With r2SCAN+rVV10, we obtain for CsBrF4 in Immm a mean refractive index change per unit pressure of 24.43 10⁻³ per GPa, a highest AO figure of merit for longitudinal acoustic waves of 22.53 10⁻¹⁵ s³/kg and a highest value of the Brillouin figure n⁷p²/(ρv) of 232.2 10⁻⁹ m² s/kg.
Calculations on Ca3H4(CN2) in R-3m with r2SCAN+rVV10 yield a mean refractive index change per unit pressure of 5.59 10⁻³ per GPa, a highest AO figure of merit for longitudinal acoustic waves of 1.64 10⁻¹⁵ s³/kg and a highest value of the Brillouin figure n⁷p²/(ρv) of 546 10⁻⁹ m² s/kg.
Calculations on Rb6CdBr8F32 in P422 with r2SCAN+rVV10 yield a mean refractive index change per unit pressure of 16.34 10⁻³ per GPa, a maximum stress-optic coefficient of 47.7 per TPa, a highest AO figure of merit for longitudinal acoustic waves of 17.63 10⁻¹⁵ s³/kg and a highest value of the Brillouin figure n⁷p²/(ρv) of 220.5 10⁻⁹ m² s/kg.
With r2SCAN, we obtain for LiBrF2 in C2 a mean refractive index change per unit pressure of 38.83 10⁻³ per GPa, a maximum stress-optic coefficient of 57.2 per TPa, a highest AO figure of merit for longitudinal acoustic waves of 49.55 10⁻¹⁵ s³/kg and a highest value of the Brillouin figure n⁷p²/(ρv) of 572.2 10⁻⁹ m² s/kg.
With r2SCAN+rVV10, we obtain for TeO2 in P212121 a mean refractive index change per unit pressure of 20.86 10⁻³ per GPa, a highest AO figure of merit for longitudinal acoustic waves of 56.6 10⁻¹⁵ s³/kg and a highest value of the Brillouin figure n⁷p²/(ρv) of 1063.1 10⁻⁹ m² s/kg.
With r2SCAN+rVV10, we obtain for Tl2Ba3I8 in C2 a mean refractive index change per unit pressure of 51.32 10⁻³ per GPa, a maximum stress-optic coefficient of 34.62 per TPa, a highest AO figure of merit for longitudinal acoustic waves of 99 10⁻¹⁵ s³/kg and a highest value of the Brillouin figure n⁷p²/(ρv) of 984.9 10⁻⁹ m² s/kg.
Calculations on Rb3(NO2)I2 in C2 with r2SCAN+rVV10 yield a mean refractive index change per unit pressure of 30.48 10⁻³ per GPa, a highest AO figure of merit for longitudinal acoustic waves of 29.64 10⁻¹⁵ s³/kg and a highest value of the Brillouin figure n⁷p²/(ρv) of 232.5 10⁻⁹ m² s/kg.
Calculations on CsMgBr3 in Pm-3m with r2SCAN yield a mean refractive index change per unit pressure of 14.21 10⁻³ per GPa, a maximum stress-optic coefficient of 3.94 per TPa and a highest AO figure of merit for longitudinal acoustic waves of 4.70 10⁻¹⁵ s³/kg.
With r2SCAN, we obtain for TlHCl2 in I4/mcm a mean refractive index change per unit pressure of 46.22 10⁻³ per GPa, a maximum stress-optic coefficient of 9.82 per TPa, a highest AO figure of merit for longitudinal acoustic waves of 79.99 10⁻¹⁵ s³/kg and a highest value of the Brillouin figure n⁷p²/(ρv) of 673.2 10⁻⁹ m² s/kg.
With r2SCAN, we obtain for BaCN2 in Pnnm a mean refractive index change per unit pressure of 9.58 10⁻³ per GPa, a maximum stress-optic coefficient of 67.54 per TPa, a highest AO figure of merit for longitudinal acoustic waves of 14.99 10⁻¹⁵ s³/kg and a highest value of the Brillouin figure n⁷p²/(ρv) of 477.8 10⁻⁹ m² s/kg.
Calculations on K3BP2 in C2/c with r2SCAN+rVV10 yield a mean refractive index change per unit pressure of 17.19 10⁻³ per GPa, a maximum stress-optic coefficient of 70.06 per TPa, a highest AO figure of merit for longitudinal acoustic waves of 12.97 10⁻¹⁵ s³/kg and a highest value of the Brillouin figure n⁷p²/(ρv) of 1445 10⁻⁹ m² s/kg.
With r2SCAN+rVV10, we obtain for Tl2(BH4)Cl in R3m a mean refractive index change per unit pressure of 48.41 10⁻³ per GPa, a maximum stress-optic coefficient of 142.06 per TPa, a highest AO figure of merit for longitudinal acoustic waves of 162.4 10⁻¹⁵ s³/kg and a highest value of the Brillouin figure n⁷p²/(ρv) of 1346.9 10⁻⁹ m² s/kg.